We ran HSE06 hybrid DFT on a Zn vacancy with added 2 H near the interface of amorphous HfO2 on amorphous InGaZn4O7 (2.2 Å into the amorphous InGaZn4O7 from interface 1) (remark: one site in one model; the glass itself may hold the carrier; the passivant doesn't stay bonded at the defect; the defect moves or rebonds away from this site; includes a wider rearrangement of the stack; this method missed its lab check) and found that its (+4/+3) charge transition level above the a-InGaZn<sub>4</sub>O<sub>7</sub> VBM is 0.52 eV and its (+3/0) charge transition level above the a-InGaZn<sub>4</sub>O<sub>7</sub> VBM is 1.49 eV.
When near-interfacial V_O defect with one N atom added, a-Al<sub>2</sub>O<sub>3</sub> on a-InGaZn<sub>4</sub>O<sub>7</sub> (at a depth of 0.2 Å in amorphous InGaZn<sub>4</sub>O<sub>7</sub> from interface 2) is calculated with r2SCAN meta-GGA (remark: one site in one model; a metastable level in HSE06; the glass itself may hold the carrier; includes a wider rearrangement of the stack; the same calculation in HSE06 missed its lab check), the (+3/+2) charge transition level above the a-InGaZn<sub>4</sub>O<sub>7</sub> VBM is 0.30 eV.